[transition-state theory on optB88-vdW//r2SCAN+rVV10] clean (100) surface of TiN, reaction [C4H9O3P]H* + MoOCl4 → [C4H9O3P]MoOCl3* + HCl at a full inhibitor layer of butylphosphonic acid (bound by BuPO3H2 → PC4H10O3* + ½ H2; 5.6 per nm²), less one molecule per cell,, 1.78 nm² periodic slab, gas held at 10 Pa (remark: not checked against measurements; each molecule is taken to wait as the bound ion; with estimated vibrations): log10 of the reverse rate constant in s⁻¹ (400 °C) = 3.3, log10 of the reaction probability per collision (400 °C) = -5.2
[r2SCAN ΔSCF] InGaZnO4 in the amorphous state, O atom (neighbours Ga at 1.81 Å (which has 4 O), Ga at 1.81 Å (4 O), In at 2.46 Å (5 O); 2.62 Å from the defect) at interstitial H (charge -1; as H on metal; nearest metals In at 1.9 Å, In at 2.0 Å, Ga at 3.2 Å, Ga at 3.3 Å and Ga at 3.4 Å) (remark: not checked against measurements; a learned potential made the glass; usually not the lowest form at this charge; includes a lasting rearrangement of the glass; without the cell's charged background, about 0.2 eV higher per unit of positive charge): core-level O 1s binding-energy shift (relative to its element's mean in the defect-free film) = 0.18 eV
[r2SCAN+rVV10] N in place of O at the 180° domain wall on (110) in polar orthorhombic (Pca21) HfO2, with the tetragonal pattern reversed and the polar layers in register, charge -1, defect at (0.25, 0.75, 0.25) of the non-polar parent's cell, 3-fold O site, one defect per 73 Å² of wall: shortest bond of N (at its best place at the wall) = 2.00 Å, Bader charge of N (at its best place at the wall) = -1.70 e, shortest bond of N (in its preferred domain) = 2.00 Å, Bader charge of N (in its preferred domain) = -1.71 e
[HSE06//r2SCAN+rVV10] a rearranged form of fluorinated β-Ga2O3(010), with terminal F and bridging F, after replacing 4.4 O per nm² by 2 F each, 1.37 nm² cell (remark: a rebuilt layer, which a real surface needn't reach): shift of the vacuum level from the unmodified surface (against the potential deep in the slab) = 0.23 eV
[r2SCAN+rVV10] clean stepped Si(001)-2×1 with rebonded SB steps, reaction AsH2C(CH3)3(g) → AsHC(CH3)3* + H* (dissociative adsorption) at two neighbouring rebonded atoms at a step's foot (bare Si and bare Si), 4.73 nm² supercell (remark: this method missed its lab check on barriers; the steps were kept buckled, though a level form with spins is lower in some methods): transition-state energy (relative to the separated reactants) = -1.41 eV
[ωB97M-V//ωB97X-D3(BJ)] gas-phase ion-pair formation e⁻ + SnH2(NCMe) → SnH(NCMe)⁺ + H⁻ + e⁻, NCMe: acetonitrile (remark: not checked against measurements): thermochemical threshold energy at 0 K = 7.77 eV
[CCSD(T)//PBE0-D3(BJ)] the gas-phase reaction SiCl3(NiPr2) → SiCl3 + NiPr2 (remark: not checked against measurements): bond dissociation enthalpy at 298 K = 403.8 kJ/mol
[ωB97M-V//ωB97X-D3(BJ)] the gas-phase dissociative electron attachment e⁻ + GeH(vinyl) → Ge(vinyl)⁻ + H (remark: not checked against measurements): thermochemical threshold energy at 0 K = 1.96 eV